{"compound": "MgZn2Cl6", "space_group": "C2/m", "system": "-1.5% biaxial strain in the (001) plane", "method": "HSE06 hybrid DFT", "electron effective mass m* [m_e]": 0.41}
{"compound": "Al5AsP2Sb2", "space_group": "No. 44", "method": "TASK", "electron effective mass m* [m_e]": 0.52}
{"compound": "SnS2", "space_group": "R-3m", "system": "+1.5% biaxial strain in the (10-10) plane", "method": "vdW-DF", "electron effective mass m* [m_e]": 0.56}
{"compound": "CTe2", "space_group": "P42/mnm", "method": "HSE06+D3", "remark": "doubtful", "electron effective mass m* [m_e]": 0.74}
{"compound": "Cd2InNaS4", "space_group": "No. 121", "method": "r2SCAN meta-GGA", "electron effective mass m* [m_e]": 0.21}
{"compound": "C10H8I2N2Pt", "space_group": "C2/c", "system": "at 2 GPa", "method": "r2SCAN+D3(BJ)", "remark": "doubtful", "electron effective mass m* [m_e]": 2.51}
{"compound": "K3NbSe2Te2", "space_group": "No. 42", "method": "DFT (PBEsol)", "electron effective mass m* [m_e]": 0.93}
{"compound": "monoclinic aluminum niobate", "space_group": "No. 12", "system": "uniaxially strained by +1.5% along [010], zero transverse strain", "method": "r2SCAN meta-GGA", "remark": "doubtful", "electron effective mass m* [m_e]": 1.36}
{"compound": "C14H8N2Se3", "space_group": "No. 29", "method": "rVV10", "electron effective mass m* [m_e]": 2.58}
{"compound": "Fe2NiPtSn4Ta4", "space_group": "No. 82", "method": "DFT-LDA", "electron effective mass m* [m_e]": 0.78}
{"compound": "NaLi2Ba3SbBi2", "space_group": "Imm2", "method": "DFT (PBEsol)", "electron effective mass m* [m_e]": 0.26}
{"compound": "Al4GaN8Sc3", "space_group": "No. 8", "system": "under biaxial strain of +2% in the (010) plane, other dimensions fixed", "method": "MS-B86bl", "electron effective mass m* [m_e]": 0.32}
{"compound": "LaLuO3", "space_group": "P3m1", "system": "+0.75% uniaxial strain along [11-20]", "method": "AM05", "remark": "doubtful", "electron effective mass m* [m_e]": 1.10}
{"compound": "Mg2O6SbY", "space_group": "No. 146", "method": "LAK", "electron effective mass m* [m_e]": 0.45}
{"compound": "CClN", "space_group": "No. 44", "method": "r2SCAN+D4", "remark": "doubtful", "electron effective mass m* [m_e]": 1.12}
{"compound": "C2N4O4S3", "space_group": "No. 15", "system": "pressurized to 4.5 GPa", "method": "rVV10", "remark": "doubtful", "electron effective mass m* [m_e]": 2.26}
{"compound": "C6H3F3", "space_group": "No. 15", "method": "DFT-LDA", "electron effective mass m* [m_e]": 2.92}
{"compound": "Ge7PbSeTe7", "space_group": "No. 8", "system": "-1.5% strain applied along the [100] axis", "method": "r2SCAN meta-GGA", "electron effective mass m* [m_e]": 0.30}
{"compound": "LiNaO2Zn", "space_group": "No. 156", "system": "-3.6% strain applied along the [0001] axis", "method": "HSEsol", "electron effective mass m* [m_e]": 0.32}
{"compound": "CO2 (carbon dioxide)", "space_group": "No. 136", "system": "pressurized to 0.5 GPa", "method": "rVV10", "electron effective mass m* [m_e]": 0.72}
{"compound": "Lu2O5Sr2", "space_group": "No. 123", "method": "r2SCAN meta-GGA", "electron effective mass m* [m_e]": 0.39}
{"compound": "C10H15N3O8", "space_group": "No. 1", "system": "pressurized to 4 GPa", "method": "rVV10", "remark": "doubtful", "electron effective mass m* [m_e]": 5.40}
{"compound": "Be2CdMgS4", "space_group": "No. 156", "method": "WC", "electron effective mass m* [m_e]": 0.30}
{"compound": "COSe", "space_group": "No. 160", "system": "under biaxial strain of +4.5% in the (10-10) plane, other dimensions fixed", "method": "DFT-LDA", "electron effective mass m* [m_e]": 1.26}
{"compound": "GaLiPtTi", "space_group": "No. 216", "method": "HSE12s", "electron effective mass m* [m_e]": 3.08}
{"compound": "Sr2TeI2", "space_group": "P-3m1", "method": "MVS", "electron effective mass m* [m_e]": 0.51}
{"compound": "C18H12", "space_group": "C2/c", "system": "at 2 GPa", "method": "HSE06+D3", "electron effective mass m* [m_e]": 0.99}
{"compound": "LiSeAsS", "space_group": "Cm", "system": "+1% biaxial strain in the (100) plane", "method": "PBEsol+D3(BJ)", "remark": "doubtful", "electron effective mass m* [m_e]": 0.12}
{"compound": "La4O8Pt", "space_group": "No. 65", "system": "pressurized to 1.5 GPa", "method": "HSE06 hybrid DFT", "electron effective mass m* [m_e]": 0.51}
{"compound": "Hg3S4Sn", "space_group": "No. 215", "system": "under biaxial strain of +2% in the (001) plane, other dimensions fixed", "method": "r2SCAN+SOC", "electron effective mass m* [m_e]": 0.35}
{"compound": "HgMg4Se2Te3", "space_group": "No. 160", "system": "uniaxially strained by +1.6% along [11-20], zero transverse strain", "method": "HSE06 hybrid DFT", "electron effective mass m* [m_e]": 0.15}
{"compound": "BaNb2O6 (barium metaniobate)", "space_group": "No. 51", "system": "under biaxial strain of +2.4% in the (001) plane, other dimensions fixed", "method": "DFT (PBEsol)", "remark": "doubtful: the result may have an error that comes from the set-up or the analysis", "electron effective mass m* [m_e]": 0.63}